- a-SiO₂ with an OH site density of 4.1 sites/nm², reaction O-H* + Ru(EtCp)2 → O-Ru(EtCp)* + EtCpH (Ru(EtCp)2 = bis(ethylcyclopentadienyl)ruthenium) at a full inhibitor layer of 1,3-dimethylimidazol-2-ylidene (bound by IMe + H* → C5H9N2*; 0.7 per nm²), 1.45 nm² cell, gas at 10 Pa: transition-state theory on rev-vdW-DF2//r²SCAN+rVV10 (remark: not checked against measurements; one patch of a glass that a learned potential made; the slab has a lower form; with estimated vibrations) Arrhenius activation energy at 250 °C, relative to the adsorbed state 2.01 eV, log10 of the forward rate constant from the adsorbed state (s⁻¹) at 250 °C -8.3, log10 kr (reverse reaction, kr in s⁻¹) at 250 °C 4.4, Ea,des of the gaseous product at 250 °C (Arrhenius) 1.65 eV, common logarithm of k_des in s⁻¹ for the volatile product at 250 °C 1.8, log10 of the forward rate per site in s⁻¹ at 250 °C, ignoring the reverse reaction -13.9
- amorphous Si₃N₄ surface with 4.3 NH₂ nm⁻² and 4.3 NH nm⁻², reaction N-H* + MoCp2H2 → N-MoH2(C5H5)* + CpH (MoCp2H2 = bis(cyclopentadienyl)dihydridomolybdenum), 1.16 nm² cell, gas at 10 Pa: transition-state theory on r²SCAN+rVV10 (remark: this method missed its lab check on sticking probabilities; its edge-sharing tetrahedra may be unusually reactive; one patch of a glass that a learned potential made; the slab has a lower form) Arrhenius activation energy at 250 °C, relative to the adsorbed state 2.13 eV, log10 of the prefactor of the reaction from the adsorbed state in s⁻¹ at 250 °C 11.7, log10 of the forward rate constant from the adsorbed state (s⁻¹) at 250 °C -8.8, log10 kr (reverse reaction, kr in s⁻¹) at 250 °C 5.8, log10 of the reaction probability at 250 °C -18.7